Calculated properties

PBE0-D3(BJ) predicts that gaseous RuBr (remark: spin-orbit coupling is treated only roughly) has a Ru-Br internuclear separation (center-ligand) of 2.391 Å, a q(Ru) of the central atom, IAO of 0.48 e and a Bader partial charge on the Ru centre of 0.51 e.
ωB97X-D3(BJ) gives gaseous RuBr⁺ (quintet, cation of: ruthenium monobromide) a Ru–Br distance of 2.267 Å.